{"compound": "CdHgZn2Se4", "space_group": "P3m1, #156", "system": "2 GPa", "method": "PET-OMat-S (machine-learned potential)", "remark": "without LO-TO splitting", "top zone-centre optical mode [cm⁻¹]": 224}
{"compound": "MgZn5Te6", "space_group": "P3m1, #156", "method": "PBEsol", "remark": "doubtful", "relative permittivity ε_r (electronic contribution, averaged over directions)": 8.227, "n_∞ (orientational average)": 2.868}